Computed values

monoclinic HfO2 (P21/c), tin–oxygen complex (Sn_{Hf}–O_{i}), charge +1, spin 1/2, about C1 symmetry, nucleus: Hf with 8 O at 2.09 to 2.27 Å, 2.16 Å from the atom with the most spin
functional: HSE06
N↑ − N↓ in the atom's Voronoi cell: -0.013 electrons
spin-up minus spin-down p occupation in the atom's PAW sphere: -0.001 electrons
integrated d spin density inside the atomic PAW sphere: -0.014 electrons